Simulation summary

monoclinic Ga2Al2PSb3 in Pm, (001)-plane biaxial strain: +2.25%; PBE+D3; strain energy 9.492 meV atom⁻¹; avg. in-plane stress (+ = tension) 2.434 GPa
tetragonal TlNiSb2 in P-4m2; vdW-DF-cx (remark: without LO-TO splitting); ω_max(Γ) 270 cm-1
Al4In7GaN12 in P3m1; r2SCAN meta-GGA; cell volume per atom 13.4 Å³/atom
NaLiNb2O6 in R3, +3.6% biaxial strain in the (0001) plane; GGA-PBEsol; a 5.528 Å; c 13.57 Å; ρ 4.326 g cm⁻³; average nearest-neighbor distance 1.972 Å; shortest Nb–neighbor distance in the first coordination shell 1.886 Å; longest center-to-vertex distance in the Nb coordination polyhedron 2.132 Å
trigonal V2Si3C5 in P3m1; MACE-MPA-0 (machine-learned potential); Hill shear modulus 81.73 GPa; E_Hill 212.4 GPa; C11 335.3 GPa; C12 128.4 GPa; C13 109.9 GPa; C33 246.0 GPa
rhombohedral Cd2SSe in R3m; GW (G0W0 from PBE); calculated Eg^dir 1.441 eV
cubic NiCu2 in Fm-3m; MACE-MPA-0 (machine-learned potential); cell volume per atom 14.1 Å³/atom
triclinic K2V5O10 in P1; r2SCAN meta-GGA; highest spin magnetic moment among all atomic sites 1.650 Bohr magnetons